Simulation summary

Crystal & Symmetry & Case & Theory & Remark & Result \\
\hline
CdxPb1−xTe (x = 0.879) & F-43m & chemically disordered alloy & r2SCAN+rVV10 & The cell didn't keep the structure that is given, since its atoms moved up to 1.0 Å from their sites and it was strained by 4%, so its values are those of a distorted form & mean bond length dav(Cd–Te) 2.83 angstrom; mean bond length dav(Pb–Te) 3.10 angstrom \\
monoclinic BaAs2O6 & C2/c & Cr substitutional on As, 4e Wyckoff site, (x, y, z) = (0, 0.69, 0.25) & r2SCAN with HSE06 band edges & - & ε(+1/0) − Ev 1.69 eV; Ec − ε(+1/0) 3.31 eV; ε(0/-1) − Ev 3.24 eV; Ec − ε(0/-1) 1.76 eV; ε(-1/-2) − Ev 3.83 eV; Ec − ε(-1/-2) 1.17 eV \\
cubic ZnBe3Se4 & P-43m & (110)-oriented surface, ZnBeSe2 termination above Se, from the bulk band edges & HSE06 hybrid DFT & - & CBM depth below vacuum 2.73 eV \\
cubic Ga8SbAs7 & F-43m & (100)-oriented surface, a half layer of Ga termination above SbAs3, from the bulk band edges & HSE06 hybrid DFT & - & CBM depth below vacuum 3.93 eV \\
SrYF5 & C2/c & S on F's site, site 4e at 0 0.88 0.25 & r2SCAN with HSE06 band edges & further charges may be stable & ε(+3/+1) − Ev 2.82 eV; Ec − ε(+3/+1) 6.67 eV; ε(+1/0) − Ev 3.78 eV; Ec − ε(+1/0) 5.71 eV; ε(0/-1) − Ev 4.45 eV; Ec − ε(0/-1) 5.03 eV \\
tetragonal TiTaMoGa & P4mm & - & r2SCAN meta-GGA & - & volume per atom 16.1 Å³/atom \\
orthorhombic Li(NH3)I & Cmc21 & - & HSE06 hybrid DFT & - & calculated energy band gap of an isolated layer 4.80 eV \\
tetragonal FeNi3 & I4/mmm & Sb as a dilute alloying solute & r2SCAN meta-GGA & it replaces Fe; with a chemical potential of -0.24 eV for the replaced atom & dissolution energy from the elemental solute 0.29 eV \\